First-principles data

Ag$_{2}$Na$_{3}$ (P4/mmm) | DFT (PBE) | electronic DOS in a window of about ±0.2 eV centered on the Fermi energy: 0.287 states/eV per atom
AlBaPt (P-6m2) | RPBE | electronic DOS in a window of about ±0.2 eV centered on the Fermi energy: 0.898 states/eV per atom
INNb (P-6m2) | PW91 | electronic DOS in a window of about ±0.2 eV centered on the Fermi energy: 0.696 states/eV per atom
Ba$_{2}$CuSe$_{6}$W (I4/m) | AM05 | electronic DOS in a window of about ±0.2 eV centered on the Fermi energy: 0.655 states/eV per atom
MgCu2SiO4 (P-3m1) | PBE+U+D3(BJ) (remark: doubtful) | electronic DOS in a window of about ±0.2 eV centered on the Fermi energy: 0.321 states/eV per atom
CdCoTe$_{2}$ (R3m) | DFT (LDA) (remark: not the ground state) | electronic DOS in a window of about ±0.2 eV centered on the Fermi energy: 0.914 states/eV per atom | average Fermi velocity: 3.184 10⁵ m/s | spin polarization ratio near the Fermi energy: -17.97 % | largest on-site spin moment: 1.049 μ_B
Li4CuAsF3 (P6/mmm), +1.2% shear strain between [0001] and [11-20] | DFT (PBEsol) | electronic DOS in a window of about ±0.2 eV centered on the Fermi energy: 0.446 states/eV per atom | strain energy per atom: 0.013 meV atom⁻¹ | shear stress: 0.036 GPa
Co$_{2}$O$_{6}$SrZr (P4/mmm), at 12 GPa | DFT (PBEsol) (remark: doubtful) | electronic DOS in a window of about ±0.2 eV centered on the Fermi energy: 0.363 states/eV per atom
MoNbS$_{6}$W, atomically thin sheet | DFT (PBEsol) | electronic DOS in a window of about ±0.2 eV centered on the Fermi energy: 0.356 states/eV per atom
P$_{2}$SbW$_{2}$ (P6$_{3}$/mmc) | r²SCAN+rVV10 | electronic DOS in a window of about ±0.2 eV centered on the Fermi energy: 0.649 states/eV per atom
Al$_{2}$B$_{2}$N$_{3}$Sb (Amm2), at 2 GPa | r²SCAN+rVV10 | electronic DOS in a window of about ±0.2 eV centered on the Fermi energy: 0.154 states/eV per atom
CoLa$_{2}$NbS$_{6}$ (P4/mmm) | WC | electronic DOS in a window of about ±0.2 eV centered on the Fermi energy: 0.618 states/eV per atom | spin polarization ratio near the Fermi energy: 14.34 %